First-principles data

Formula & Symmetry & System & Functional & Remark & Result \\
\hline
the gas-phase reaction MoOF4 + Si(OOH)(OSiH3)3 → Mo(OOSi(OSiH3)3)(OH)F4 & - & second reactant: a molecular model of a hydroperoxide; surface modeled: silica & PBE0-D3(BJ)//ωB97X-D3(BJ) & not checked against measurements; the new group bends back onto the metal, which a surface may not allow & reaction enthalpy at 298 K 13.1 kJ/mol \\
cubic ordered Ga$_{0.25}$Al$_{0.75}$P & P$\bar{4}$3m & Er-on-Ga substitution (ErGa), chemically ordered alloy & r²SCAN with HSE06 band edges & - & only stable charge 0.00 e \\
HfO$_2$/SiO$_2$ on Si$_{0.75}$Ge$_{0.25}$(001) pseudomorphically strained to Si & - & Si atom (bonded to 2 O at 1.64 to 1.66 Å, 1 Si at 2.31 Å and 1 Ge at 2.33 Å; bonded to the added O; 0.7 Å into the Si0.75Ge0.25 from the Si0.75Ge0.25/SiO2 interface at the channel's upper face) at a Si dangling bond (backed by one Ge, one O and one Si) with added OH (charge 0; 0.2 Å into the amorphous SiO2 from the Si0.75Ge0.25/SiO2 interface at the channel's upper face) in a stack & r²SCAN ΔSCF on HSE06 geometries & atoms' shifts narrowly missed their lab check; one small model of the interface; the alloy is an ordered stand-in; the frozen core made Si's shifts 12% too large in test molecules & core-level Si 2p binding-energy shift (relative to the same atom without the defect) 0.50 eV \\
4H-silicon carbide & - & complex of a S-on-C substitution and an interstitial O atom ($\mathrm{S_{C}}$–$\mathrm{O_{i}}$), 4H polytype, charge +1, spin 1/2, on the quasi-cubic site of C, about C1 symmetry, nucleus: Si with 1 O at 1.78 Å and 4 C at 1.90 to 1.95 Å, 1.9 Å from the atom with the most spin & DD-PBE0 on HSE06 geometries & this charge is never the stable one; the isotropic part lacks core polarization & isotropic ²⁹Si hyperfine coupling a 17.2 MHz; axial ²⁹Si hyperfine coupling b (A∥ = a + 2b) -0.58 MHz \\
amorphous In-Zn oxide (In:Zn = 1:2) & - & O atom (bonded to 2 In and 2 Zn; 3.29 Å from the defect) at interstitial H (charge -1; as H on metal; nearest metals Zn at 1.6 Å, In at 1.8 Å, Zn at 2.3 Å, Zn at 3.3 Å and In at 3.4 Å) & HSE06 on r²SCAN geometries & such values missed their lab check; a learned potential made the glass; usually not the lowest form at this charge & quadrupole coupling C_Q of ¹⁷O -1.21 MHz \\
amorphous Ga2O3 & - & O atom (bonded to 3 Ga; 3.81 Å from the defect) at an O vacancy (charge 0; the missing O was bonded to 3 Ga; nearest metals Ga at 1.4 Å, Ga at 1.7 Å, Ga at 2.5 Å, Ga at 3.3 Å and Ga at 3.4 Å) & DFT (r2SCAN) & such values missed their lab check; a learned potential made the glass & quadrupole coupling C_Q of ¹⁷O 5.09 MHz; field-gradient asymmetry η 0.69 \\
monoclinic ZrO2 & P21/c & Se on O's site, on the O site with 4 Zr neighbours at a mean 2.21 Å, net spin 0 μB at charge +4 and 1 μB at charge +3, in a metastable form at charge +3 & DFT (r2SCAN) & it has rearranged away from the named sites; one charge is never the lowest (negative U); such values missed their lab check & relaxation energy (charge +4, from the geometry of charge +3) 1.91 eV; Huang Rhys factor (charge +4, from the geometry of charge +3) 44; effective phonon energy (charge +4, along the +4/+3 configuration coordinate) 40 meV; relaxation energy (charge +3, from the geometry of charge +4) 1.74 eV; Huang Rhys factor (charge +3, from the geometry of charge +4) 58; effective phonon energy (charge +3, along the +4/+3 configuration coordinate) 27 meV \\
product complex (PC) for the ligand exchange RuHCl(CO)$_3$(g) + SiH$_4$(g) → RuH$_2$(CO)$_3$(g) + SiH$_3$Cl(g) & - & calculated as a singlet & PW6B95-D3(BJ)//ωB97X-D3(BJ) & not checked against measurements & enthalpy at 298 K relative to the separated reactants -84.8 kJ/mol \\
ordered Hf$_{0.5}$Zr$_{0.5}$O$_2$ & Pc & complex of an Al-on-Zr substitution and a N-on-O substitution (AlZr–NO), polar orthorhombic phase, Hf and Zr in alternate (001) planes, charge +3, spin 1/2, on the O site with 1 Hf and 2 Zr at a mean 2.11 Å, about C1 symmetry, nucleus: Hf with 7 O at 2.10 to 2.25 Å, 3.17 Å from the atom with the most spin & r²SCAN on HSE06 geometries & the isotropic part lacks core polarization & isotropic ¹⁷⁷Hf hyperfine coupling a 13.9 MHz; axial ¹⁷⁷Hf hyperfine coupling b (A∥ = a + 2b) 1.26 MHz \\
amorphous Si$_2$N$_2$O surface with 1.7 NH$_2$/nm², 3.4 OH/nm² and 3.4 NH/nm² & - & etch step (*NH)(*O)Si(OH)2 + H2O(g) + H2O(g) → (*NH)Si(OH)3 + *OH + H2O(g) (H2O breaking the Si-O back bond, with a second H2O as the proton's relay; once the site has reacted with 1 H2O), reacting Si initially has nearest neighbors O at 1.62, 1.63 and 1.66 Å and N at 1.71 Å and loses its bond to the one at 1.66 Å, 1.18 nm² cell & HSE06-D3(BJ)//r²SCAN+rVV10 & not checked against measurements; one patch of a glass that a learned potential made; one site of one small amorphous model; the surface is metastable, as it has a lower form & co-adsorption energy of both molecules before reaction (negative if bound) -1.52 eV; reaction energy (from the separated reactants to the separated products, at the best site found) -0.17 eV \\
the Si vacancy on Si-terminated C11b MoSi2(101) & - & ideal cut, lowest-energy termination & DFT (r2SCAN) & this method missed its lab check on pure metals' adatoms; this ideal face wouldn't be stable in equilibrium; may not be converged with the cell's size & activation energy of diffusion, formation plus migration (along [010], stoichiometric crystal at 300 °C) 2.73 eV; activation energy of diffusion, formation plus migration (across [010], stoichiometric crystal at 300 °C) 3.14 eV \\
amorphous oxide of Ga and Zn in the atomic ratio 2:1 & - & O atom (bonded to 2 Ga and 1 Zn; 2.63 Å from the defect) at an O vacancy (charge +2; the missing O was bonded to 2 Ga and 1 Zn; nearest metals Ga at 1.9 Å, Ga at 2.1 Å, Zn at 2.5 Å, Ga at 3.4 Å and Ga at 3.5 Å) & DFT (r2SCAN) & such values missed their lab check; a learned potential made the glass & quadrupole coupling C_Q of ¹⁷O 5.01 MHz; field-gradient asymmetry η 0.86 \\
the gas-phase ion-pair formation e⁻ + Y(iPr)Cl2 → Y(iPr)Cl⁺ + Cl⁻ + e⁻ & - & - & ωB97M-V//ωB97X-D3(BJ) & not checked against measurements & thermochemical threshold energy at 0 K 7.40 eV \\
single W adatom on the Ru_0.75Ag_0.25 top layer of Ru(0001) & - & - & transition-state theory on PBEsol & not checked against measurements; the added element's arrangement is assumed & rate per path of hopping in the easiest direction (25 °C) 8.6e-30 s⁻¹; rate per path of hopping in the easiest direction (100 °C) 1.9e-21 s⁻¹; rate per path of hopping in the easiest direction (250 °C) 6e-12 s⁻¹; rate per path of hopping in the easiest direction (400 °C) 1.1e-06 s⁻¹ \\
monoclinic HfO$_2$($\bar{1}$11), initially bare, with O replaced by 2 Cl at 5.3 per nm² & - & recoil ejection of HfCl3 from the surface, HfCl$_3$ with 3 Hf-Cl bonds to the surface given a translational kick straight out along the normal, its Hf starting 1.59 Å under the highest atom, in a 1.31 nm² cell at 0 K & RPBE on r²SCAN geometries & not checked against measurements & frozen-atom removal energy (to take neutral HfCl3 far away with every atom frozen) 5.26 eV \\
a Si dangling bond (backed by three O) near the interface of SiO2 on Si(001) (model 4) & - & 3.3 Å into the amorphous SiO2 from interface 1, total charge 0, reaction: Si• + HF → Si-F + H & LC-ωPBE + transition-state theory with a kT/h prefactor & one path at one site in one model; the released atom ends up bonded, not free; the reactants have a lower arrangement; not checked against measurements & log10 of the zero-point-corrected forward rate per second (at 125 °C) -0.5; log10 of the zero-point-corrected forward rate per second (at 400 °C) 5.2 \\
MoO2F2 adsorbed on Mo(110) precovered with 7.1 CH3 per nm² & - & 1.12 nm² cell & rev-vdW-DF2 & this method missed its lab check on clean surfaces; it may split as it lands & change in adsorption energy from the clean surface (positive if weaker) 1.03 eV \\
zinc-blende GaSb & F-43m & vacancy of Ga, net spin 1 μB at charge -2 and 0 μB at charge -3 & DFT (r2SCAN) & depends on the cell's size; such values missed their lab check & emission width at 0 K (hole capture at charge -3) 0.04 eV \\
the reaction CHC* + O* → C2* + OH* on Rh(100) & - & - & harmonic transition-state theory on rev-vdW-DF2 & this method missed its lab check on barriers & log10 of the forward rate constant in s⁻¹ (200 °C, per site at unit coverages) 0.7; log10 of the forward rate constant in s⁻¹ (300 °C, per site at unit coverages) 2.8; log10 of the forward rate constant in s⁻¹ (400 °C, per site at unit coverages) 4.2; log10 of the backward rate constant in s⁻¹ (300 °C, per site at unit coverages) 9.8 \\
Si–O bond cleavage in Si(OSiH$_3$)(OH)F-OSiH$_3$ (a cluster model of SiO$_2$) by aqueous F⁻ in the presence of NH$_4$⁺ & - & associative reaction path, 1 M etchant as a preformed complex, 3 added explicit waters & PBE0-D3(BJ)/SMD//B3LYP-D4 & this method missed its lab check; in ωB97M-V/SMD it lies below a neighboring minimum, so is no barrier from that side & Gibbs energy of the first transition state relative to the separated reactants (Si-F forms, 25 °C) 25.5 kJ/mol; Gibbs energy of the second transition state relative to the separated reactants (2 H transfers, 25 °C) 55.7 kJ/mol \\
2H-tungsten diselenide & - & complex of a N-on-Se substitution and a Se vacancy (NSe–VSe), 2H polytype, at the measured lattice, charge -1, C1 symmetry, atom: the defect's N, with 3 W as neighbours & DFT (r2SCAN) & the ground state's spin is unsure & on-site force constant (stiffest axis, with all other atoms held) 18.2 eV/Å²; on-site force constant (middle axis, with all other atoms held) 17.0 eV/Å²; on-site force constant (softest axis, with all other atoms held) 14.5 eV/Å² \\
joint attack of H$_3$PO$_4$ and H$_3$O⁺ in water cleaving the Si-O bond in Si(CH$_3$)$_3$-OSi(OH)$_3$, a cluster representing a silylated oxide or low-k film & - & reactants plus 3 explicit H2O, preformed etchant complex conc. 1 M, direct non-adduct route & ωB97M-V/C-PCM//B3LYP-D4 & this method missed its lab check & Gibbs energy of the reactant complex relative to the separated reactants (25 °C) 36.0 kJ/mol; Gibbs energy of the transition state relative to the separated reactants (Si-O forms, Si-O breaks and 2 H transfers, 25 °C) 109.0 kJ/mol; Gibbs energy of the product complex relative to the separated reactants (25 °C) 29.7 kJ/mol \\
amorphous ZrSiO$_4$ with one added Co atom & - & charge state +2, E$_F$ at midgap, averaged over the lowest-energy site of each cell & DFT (r2SCAN) & not checked against measurements; a learned potential made the glass & solution energy (against bulk Co) 0.13 eV; solution energy (against a free Co atom) -4.50 eV \\
slab model of the monoclinic Hf$_{0.5}$Zr$_{0.5}$O$_2$ ($\bar{1}$11) surface (P21/c, free-standing, 6 cation layers) & - & Hf and Zr in alternate planes, bare, doped with 1 Ta for Hf and 1 N for O per 44 Å² cell, dopants in the second cation layer & LDA on r²SCAN+rVV10 geometries & the same calculation in r2SCAN+rVV10 missed its lab check & segregation energy from the film's middle (negative if favorable) -0.206 eV per Ta \\